Simulation summary

1. LiNbO3-type O₃TiZn, chromium-on-titanium substitution (Cr_Ti): r2SCAN, against HSE06's band edges donor ionization energy 3.01 eV, acceptor energy level EA measured from the top of the valence band 1.96 eV, deepest defect transition level, from the nearer of the VBM and CBM 1.96 eV